crystal, case, method, result
transition state for gas-phase oxidative addition of N₂H₄ to MoI₄ to give Mo(NH₂)₂I₄, step 1 of 2 on the triplet surface, ωB97X-D3(BJ), N-N distance (bond that the reaction breaks) 1.44 Å; N-N Mayer bond order (bond that the reaction breaks) 0.98; Mo-N distance (shorter bond that the reaction forms) 2.22 Å; Mo-N Mayer bond order (shorter bond that the reaction forms) 0.41; Mo-N distance (longer bond that the reaction forms) 2.60 Å; Mo-N Mayer bond order (longer bond that the reaction forms) 0.17
pre-reaction complex of the gas-phase oxidative addition NiCl₂ + N₂H₄ → Ni(NH₂)₂Cl₂, 2S+1 = 3, ωB97X-D3(BJ), N-N distance (bond that the reaction breaks) 1.43 Å; N-N Mayer bond order (bond that the reaction breaks) 1.07; Ni-N distance (shorter bond that the reaction forms) 2.04 Å; Ni-N Mayer bond order (shorter bond that the reaction forms) 0.50; Ni-N distance (longer bond that the reaction forms) 2.92 Å; Ni-N Mayer bond order (longer bond that the reaction forms) 0.00